r2SCAN predicts that TiPt6Zn in P4/mmm has a formation energy of -0.70 eV/atom. r2SCAN gives Fe2(TeO3)3 in Pnma an average volume per atom of 13.2 Å^3/atom. r²SCAN+rVV10 gives BaMgO2 in P3121 a volumetric mass density of 4.79 g/cm^3, an E_compound − E_competing phases of 69 meV/atom and an E_coh per atom of 5.29 eV/atom. HSE06, as a correction to r²SCAN gives the (001) surface of Sr2CaONF in Pnma a HSE06 ionization potential of the most stable surface of 2.87 eV and a HSE06 electron affinity of -0.10 eV. HSE06+D3 gives Ba2Ca2Cu2Ga2O6SeS in P21/m a net magnetic moment μ of 0.00 Bohr magnetons per atom. r2SCAN predicts that Ba8SnO6(001) in I4/mmm has a r2SCAN E_ads(CH4, molecular) of -0.09 eV. r²SCAN+D4 predicts that Y2C electride in R-3m has a net magnetic moment μ of 0.10 Bohr magnetons per atom. r2SCAN gives ScHf6TiN10 in Cm a volumetric mass density of 10.43 g/cm^3, an E_compound − E_competing phases of 15 meV/atom, an E_coh per atom of 7.17 eV/atom and a N(E_F) of 0.07 per eV per atom.